Calculated properties

Formula; Symmetry; Method; Lowest zone-center optical phonon frequency (negative if imaginary) [cm^-1]
IrNiSi; F-43m; PBEsol; 232.0
Ta2Nb2CN; P3m1, no. 156; PET-MAD-S 1.6 (machine-learned potential); 46.82
SrAuAg; Pnma; PET-OMat-S (machine-learned potential); 31.42
Pt2AuGa2; P4/mbm; PBEsol; 11.74